- HfCuSi2 (P4/nmm, no. 129): PBEsol formation energy -0.6 eV per atom
- Zr3Pd3Al2 (P6_3/mcm, no. 193): r²SCAN energy of the cheapest swap of two unlike atoms 1.01 eV
- SrCoB (P4/nmm, no. 129): r²SCAN shear modulus 31 GPa, Young's modulus 78 GPa
- Ga2AlAsSe3 (Cm, no. 8): HSE06 theoretical least direct gap 1.48 eV, theoretical band gap with spin-orbit coupling 1.37 eV
- ZrSnO3 (R-3, no. 148), Fe substituting for Sn (Fe_Sn): the study of a defect in HSE06 (with r2SCAN+rVV10's lattice and size correction) defect's donor level by HSE06, below the conduction-band bottom 2.88 eV, defect's acceptor level by HSE06, above the valence-band top 2.70 eV, defect's deepest level by HSE06, from the nearer band edge 0.28 eV
- ordered ZnTe0.5S0.5 (Pna2_1, no. 33): HSE06 theoretical band gap 2.8 eV; vs measured: ZnTe0.5S0.5 (alloy): band gap 2.36 eV
- Mg8HgZn3Te12 (P1, no. 1): r2SCAN+rVV10 bulk modulus 42 GPa
- CoIn24Si23O72 (P312): HSE06 theoretical band gap 2.4 eV
- ScSI (Pmmn): optB86b-vdW magnetic moment 0.0 μB per atom
- CoGa2O4 (Fd-3m): r2SCANh theoretical band gap 3.0 eV; vs measured: optical gap 3.55 eV (spinel, single crystal, ellipsometry)
- Mg2HgTe3 (Cc, no. 9), Li interstitial (Li_i): r2SCAN+rVV10, against HSE06's band edges defect's donor level, below the conduction-band bottom 0.48 eV, defect's acceptor level, above the valence-band top 1.60 eV, defect's deepest level, from the nearer band edge 0.48 eV
- MgZn2Te3 (Cc, no. 9): r²SCAN density 4.92 g/cm³, energy above competing phases 13 meV/atom, cohesive energy 2.63 eV/atom